Fe2CoNi in P4/mmm, No. 123, in the unit cell of Fe2NiPt
functional: SevenNet-0 (machine-learned potential)
elastic stiffness constant C44: 42.30 GPa
Hill-averaged Poisson ratio: 0.409

Y2Pt5P2 in P4/mmm, No. 123
functional: PET-OMat-S (machine-learned potential)
elastic stiffness constant C44: 51.62 GPa
Hill-averaged Poisson ratio: 0.385
longitudinal acoustic velocity (polycrystalline average): 3.979 km/s
shear sound speed (polycrystalline): 1.721 km/s
elastic-constant Debye temperature T_D: 224.5 K

cesium tetrachloromanganate(II) in I4/mmm, No. 139
functional: MACE-MPA-0 (machine-learned potential)
remark: not the ground state
elastic stiffness constant C44: 3.19 GPa
Hill-averaged Poisson ratio: 0.332
longitudinal acoustic velocity (polycrystalline average): 2.824 km/s
shear sound speed (polycrystalline): 1.418 km/s
elastic-constant Debye temperature T_D: 147.9 K

Pd3Al in I4/mmm, No. 139
functional: EAM (force field)
remark: doubtful: it relaxed to a cell whose proportions differ from the given one's by over 8%
elastic stiffness constant C44: 56.77 GPa
Hill-averaged Poisson ratio: 0.372

Ti2Nb2MoNi in P4mm
functional: SevenNet-l3i5 (machine-learned potential)
elastic stiffness constant C44: 24.56 GPa
Hill-averaged Poisson ratio: 0.428
longitudinal acoustic velocity (polycrystalline average): 5.025 km/s
shear sound speed (polycrystalline): 1.783 km/s
elastic-constant Debye temperature T_D: 239.1 K

MgCd2O3 in P3m1, No. 156
functional: DFT-PBEsol
elastic stiffness constant C44: 19.09 GPa
Hill-averaged Poisson ratio: 0.409
longitudinal acoustic velocity (polycrystalline average): 4.901 km/s
shear sound speed (polycrystalline): 1.927 km/s
elastic-constant Debye temperature T_D: 265.4 K

RuCo2NiSi2 in P3m1, No. 156
functional: DFT-PBEsol
elastic stiffness constant C44: 73.78 GPa
Hill-averaged Poisson ratio: 0.382
longitudinal acoustic velocity (polycrystalline average): 6.335 km/s
shear sound speed (polycrystalline): 2.769 km/s
elastic-constant Debye temperature T_D: 418.2 K

ScHfAs in P4/nmm, No. 129, in the unit cell of ScHfSb
functional: PET-OMAD-S (machine-learned potential)
elastic stiffness constant C44: 38.42 GPa
Hill-averaged Poisson ratio: 0.244
longitudinal acoustic velocity (polycrystalline average): 3.750 km/s
shear sound speed (polycrystalline): 2.182 km/s
elastic-constant Debye temperature T_D: 256.6 K

CdZn3PbO6 in R3m, No. 160
functional: SevenNet-l3i5 (machine-learned potential)
elastic stiffness constant C44: 31.51 GPa
Hill-averaged Poisson ratio: 0.379
longitudinal acoustic velocity (polycrystalline average): 4.893 km/s
shear sound speed (polycrystalline): 2.161 km/s
elastic-constant Debye temperature T_D: 303.8 K

HfIrCuIn in F-43m, No. 216
functional: DFT-r2SCAN
elastic stiffness constant C44: 80.59 GPa
Hill-averaged Poisson ratio: 0.379
longitudinal acoustic velocity (polycrystalline average): 4.162 km/s
shear sound speed (polycrystalline): 1.835 km/s
elastic-constant Debye temperature T_D: 241.5 K

Sr3NiN2O in P4/mmm, No. 123
functional: SevenNet-l3i5 (machine-learned potential)
remark: not the ground state
elastic stiffness constant C44: 30.36 GPa
Hill-averaged Poisson ratio: 0.277
longitudinal acoustic velocity (polycrystalline average): 5.079 km/s
shear sound speed (polycrystalline): 2.819 km/s
elastic-constant Debye temperature T_D: 353.8 K

ZrTa2Si2 in P4/mbm, No. 127
functional: MACE-MPA-0 (machine-learned potential)
elastic stiffness constant C44: 140.1 GPa
Hill-averaged Poisson ratio: 0.225
longitudinal acoustic velocity (polycrystalline average): 5.479 km/s
shear sound speed (polycrystalline): 3.264 km/s
elastic-constant Debye temperature T_D: 423.5 K

MgVCo4Ga2 in P4/mmm, No. 123
functional: MACE-MPA-0 (machine-learned potential)
elastic stiffness constant C44: 118.1 GPa
Hill-averaged Poisson ratio: 0.303
longitudinal acoustic velocity (polycrystalline average): 5.884 km/s
shear sound speed (polycrystalline): 3.127 km/s
elastic-constant Debye temperature T_D: 451.7 K

Cr3Ru4Zn in R-3m, No. 166
functional: PET-OMat-S (machine-learned potential)
elastic stiffness constant C44: 68.63 GPa
Hill-averaged Poisson ratio: 0.336
longitudinal acoustic velocity (polycrystalline average): 5.803 km/s
shear sound speed (polycrystalline): 2.883 km/s
elastic-constant Debye temperature T_D: 406.8 K

SrPtCuGe2 in I-4m2, No. 119
functional: MACE-MPA-0 (machine-learned potential)
elastic stiffness constant C44: 17.91 GPa
Hill-averaged Poisson ratio: 0.356
longitudinal acoustic velocity (polycrystalline average): 3.516 km/s
shear sound speed (polycrystalline): 1.660 km/s
elastic-constant Debye temperature T_D: 206.0 K

HfNbAg in I4mm, on the lattice of HfZrAg
functional: DFT-r2SCAN
elastic stiffness constant C44: 37.31 GPa